Computed values

We ran one-shot HSE06 on r2SCAN+rVV10 orbitals and geometries on an unsupported (111) nanosheet comprising 8 cationic layers of m-HfO₂ (P21/c) (with 4 H2O taken up on each face per 49 Å² cell) (remark: not checked against measurements; sensitive to the arrangement of H; the k-mesh can miss a band edge) and found that its electron affinity E_vac − EC (bulk EC, avg. of both faces) is 1.30 eV.
We ran r2SCAN+rVV10 on a free-standing (111) film of 5 cation layers cut from polar orthorhombic (Pca21) Hf0.5Zr0.5O2 (polar axis c, Hf and Zr in alternate planes, with 4 H2O taken up on each face and 1 × (H⁺ taken off on the positive face and H⁺ added on the negative face) per 45 Å² cell) (remark: not checked against measurements; some molecules are loosely bound and turn easily; sensitive to the arrangement of H; the k-mesh can miss a band edge) and found that its depth of the bulk conduction band minimum below the vacuum level of the positive polar face is 1.38 eV and its EA (bulk band edge, negative polar face) is 0.70 eV.
When an unsupported 5-cation-layer ZrO₂ (111) slab cleaved from the centrosymmetric orthorhombic Pbcn phase (indexed on a 5.0 × 5.6 × 5.2 Å cell, with 2 × (O replaced by NH) on each face per 48 Å² cell) is calculated with one-shot HSE06 on r2SCAN+rVV10 orbitals and geometries (remark: not checked against measurements; the Pbcn crystal isn't quite a minimum; it may have no barrier to the lower form; sensitive to the arrangement of H; only metastable; the k-mesh can miss a band edge), the electron affinity E_vac − EC (bulk EC, avg. of both faces) is 1.62 eV.